Ir3RhCo4(11-20) in R3m, No. 160 (4.0 Å thick film) was studied in r2SCAN meta-GGA (remark: doubtful), where its net magnetic moment μ equals 0.91 Bohr magnetons per atom.

Within r2SCAN+rVV10, the (10-10) surface of CoAlF6 in R-3 (4.3 Å film) is found to have a net magnetic moment μ of 0.50 Bohr magnetons per atom.